{"formula": "the reaction IrH(PF3)4* → IrH(PF3)3* + PF3* on Ir(111) precovered with 5.6 CO per nm²", "case": "1.61 nm² cell", "xc": "optB88-vdW//rev-vdW-DF2", "remark": "this method puts whole depositions too far uphill; an adsorbed state may be short-lived", "reaction energy (each species adsorbed separately) [eV]": -2.58}
{"formula": "gas-phase reaction Nb((CH3)3CN)(N(CH3)2)3 + Si2H6 → Nb(SiH3NC(CH3)3)(N(CH3)2)3(SiH3)", "xc": "ωB97M-V//ωB97X-D3(BJ)", "remark": "not checked against measurements", "reaction enthalpy at 298 K [kJ/mol]": -12.1, "Gibbs energy of reaction at 100 °C and 1 bar [kJ/mol]": 62.0, "Gibbs energy of reaction at 200 °C and 1 bar [kJ/mol]": 81.2, "Gibbs energy of reaction at 300 °C and 1 bar [kJ/mol]": 100.1, "Gibbs energy of reaction at 400 °C and 1 bar [kJ/mol]": 118.6}